At the r2SCAN+rVV10 level, Bi$_{2}$Ta$_{3}$Te$_{5}$ [I$\bar{4}$3m, cubic] shows a density of 10.82 g/cm3, a formation energy with respect to competing phases of 76 meV atom⁻¹ and an E$_{coh}$ per atom of 4.52 eV atom⁻¹.
At the r2SCAN level, AlSiO$_{2}$N [Cc, monoclinic] shows a density of 2.66 g/cm3, a formation energy with respect to competing phases of 78 meV atom⁻¹ and an E$_{coh}$ per atom of 6.24 eV atom⁻¹.
At the r2SCAN level, InSbO$_{4}$ [I4$_{1}$md, tetragonal] shows a density of 6.78 g/cm3, a formation energy with respect to competing phases of 39 meV atom⁻¹ and an E$_{coh}$ per atom of 4.40 eV atom⁻¹. When InSbO4 (tetragonal, P42/mnm) is measured, the density is 6.89 g/cm³ (calculated from lattice parameters).
At the r2SCAN level, Li$_{2}$FeCoAs$_{2}$ [P$\bar{4}$m2, tetragonal] shows a density of 5.13 g/cm3, a formation energy with respect to competing phases of 36 meV atom⁻¹, an E$_{coh}$ per atom of 3.52 eV atom⁻¹ and a total DOS at the Fermi energy of 0.34 per eV per atom.
At the r2SCAN+rVV10 level, Li$_{6}$BP(PO$_{4}$)$_{2}$ [Pm, monoclinic] shows a density of 2.34 g/cm3, a formation energy with respect to competing phases of 90 meV atom⁻¹ and an E$_{coh}$ per atom of 5.03 eV atom⁻¹.
At the r2SCAN+rVV10 level, Mg$_{8}$CuAg$_{7}$Sb$_{8}$ [F$\bar{4}$3m, cubic] shows a density of 6.16 g/cm3, a formation energy with respect to competing phases of 21 meV atom⁻¹, an E$_{coh}$ per atom of 2.89 eV atom⁻¹ and a total DOS at the Fermi energy of 0.11 per eV per atom.
At the r2SCAN+rVV10 level, schafarzikite-type MgSb$_{2}$O$_{4}$ shows a density of 5.22 g/cm3, a formation energy with respect to competing phases of -43 meV atom⁻¹ and an E$_{coh}$ per atom of 4.64 eV atom⁻¹. When it is measured, the density is 5.09 g/cm³.
At the r2SCAN+U level, Ca$_{3}$WO$_{6}$ [Pc, monoclinic] shows a density of 5.07 g/cm3 and a formation energy with respect to competing phases of 25 meV atom⁻¹.
According to r2SCAN+rVV10, ordered Cd$_{0.8}$Zn$_{0.2}$S [I$\bar{4}$, tetragonal] has a density of 4.72 g/cm3, a formation energy with respect to competing phases of 6 meV atom⁻¹ and an E$_{coh}$ per atom of 3.06 eV atom⁻¹.
According to r2SCAN, ordered Zr$_{2}$Mo$_{2}$Ge$_{0.5}$Si$_{0.5}$C$_{3}$ [P$\bar{6}$m2, hexagonal] has a density of 7.41 g/cm3, a formation energy with respect to competing phases of 56 meV atom⁻¹, an E$_{coh}$ per atom of 6.78 eV atom⁻¹ and a total DOS at the Fermi energy of 0.43 per eV per atom.
According to r2SCAN+rVV10, NaSbSe2 [R-3m] has a density of 4.95 g/cm3, a formation energy with respect to competing phases of 24 meV atom⁻¹ and an E$_{coh}$ per atom of 3.06 eV atom⁻¹. As measured, NaSbSe2 (β, NaCl type, high-temperature modification, Fm-3m) has a density of 4.73 g/cm³ (X-ray density).
At the r2SCAN level, LaMgCo [Cmcm] shows a density of 5.04 g/cm3, a formation energy with respect to competing phases of 77 meV atom⁻¹, an E$_{coh}$ per atom of 3.48 eV atom⁻¹ and a total DOS at the Fermi energy of 0.43 per eV per atom.